According to PET-OMat-S (machine-learned potential), CuZn$_2$AlSe$_4$ (copper zinc aluminum selenide) (I-42m, no. 121) has a ΔE$_f$ of -0.67 eV/atom. According to PET-MAD-S 1.6 (machine-learned potential), SnGe$_{12}$Si$_3$ (P3m1, no. 156) has a ΔE$_f$ of 0.04 eV/atom. At the WC level, RbCu$_3$SSe (P3m1, no. 156) shows a ΔE$_f$ of -0.36 eV/atom. According to r2SCAN+D4, CsAuZnSe$_2$ (cesium gold zinc selenide) (Cmme, no. 67) has a ΔE$_f$ of -0.87 eV/atom. At the vdW-DF-C09 level, CuNiSb$_2$ (copper nickel antimonide) (P-3m1, no. 164) shows a ΔE$_f$ of -0.03 eV/atom. According to GGA-PBEsol, Sn7PbO12 (P1) has a ΔE$_f$ of -1.38 eV/atom. According to HSE, intermetallic CoNi$_2$Ag (R-3m, no. 166) (remark: doubtful: the cell isn't fully relaxed) has a ΔE$_f$ of 0.10 eV/atom. According to r2SCAN+D3(BJ), MgAl$_2$SnAs$_4$ (magnesium aluminum tin arsenide) (I-42m, no. 121) has a ΔE$_f$ of -0.49 eV/atom. According to r²SCAN, W$_6$B$_3$C (Amm2, no. 38) has a ΔE$_f$ of -0.05 eV/atom. According to r²SCAN, CsRb3TlBr5 (P1) has a ΔE$_f$ of -1.88 eV/atom. According to RPA@r2SCAN, InB$_4$PSbAs$_3$ (P1, no. 1) has a ΔE$_f$ of 0.05 eV/atom. At the r²SCAN level, TiNb$_5$N$_3$ (titanium niobium nitride) (Cm, no. 8) shows a ΔE$_f$ of -1.14 eV/atom. At the GGA-PBEsol level, In$_4$P$_3$N (Cm, no. 8) shows a ΔE$_f$ of -0.05 eV/atom. According to RPA@r2SCAN, Ti$_2$MoC (titanium molybdenum carbide) (C2/m, no. 12) has a ΔE$_f$ of -0.39 eV/atom. At the MACE-MPA-0 (machine-learned potential) level, ScTaN$_2$O (Ima2, no. 46) (remark: doubtful) shows a ΔE$_f$ of -1.93 eV/atom. At the PET-OMAD-S (machine-learned potential) level, monoclinic HfCaNa2Te4 (#10) shows a ΔE$_f$ of -1.06 eV/atom. According to WC, intermetallic VTa (Cmmm, no. 65) has a ΔE$_f$ of 0.09 eV/atom. According to GGA-PBEsol, CaAg$_2$SiSe$_3$S (P1, no. 1) (remark: doubtful: it relaxed to a cell whose proportions differ from the given one's by over 8%) has a ΔE$_f$ of -0.71 eV/atom. At the OFR2 level, BaMg2As2 (I4/mmm) shows a ΔE$_f$ of -1.02 eV/atom. According to GGA-PBEsol, intermetallic Mn$_3$Sn (Pm-3m, no. 221) (remark: not the ground state) has a ΔE$_f$ of 0.19 eV/atom. According to r²SCAN, intermetallic Ti$_3$RuZnCd (I4/mmm, no. 139) has a ΔE$_f$ of -0.29 eV/atom. According to rSCAN, rhombohedral CuCa2B (#160) has a ΔE$_f$ of 0.04 eV/atom. At the HSE level, intermetallic Ti$_3$RhZn$_2$ (P4mm, no. 99) shows a ΔE$_f$ of -0.44 eV/atom. At the r2SCAN+rVV10 level, MgNb2B6 (P6/mmm) shows a ΔE$_f$ of -0.61 eV/atom.